Computed values

Within r²SCAN+rVV10, C16H13Cl2P (P-1) is found to have a mean atomic volume of 11.0 Å3/atom. Within DFT (r2SCAN), BaCsF6Hg (No. 74) is found to have a size of the spin moment per mercury atom with spin-orbit interaction included of 0.32 μ_B. Within DFT (r2SCAN), ZrCoAl (Pnma) (remark: metallic, and in good metals electrons carry most of the heat) is found to have a Pugh's ratio B/G of 3.67, a v_l of 5.67 km/s, a v_t of 2.54 km/s, an average elastic wave velocity v_m of 2.86 km/s, a T_Debye of 341 K and a κ_L,min of 0.96 W m⁻¹ K⁻¹. AuPd3Zn4 (No. 123) was studied in DFT (r2SCAN), where its free-carrier plasma frequency equals 6.75 eV, its square root of the mean-square Fermi velocity equals 9.95 ×10⁵ m/s, its product of electrical resistivity ρ and carrier mean free path λ equals 11.6 ×10⁻¹⁶ Ω m², its lowest Drude plasma frequency equals 6.29 eV, its ω_p,max equals 7.59 eV and its ρ × λ (best axis) equals 10.5 ×10⁻¹⁶ Ω m².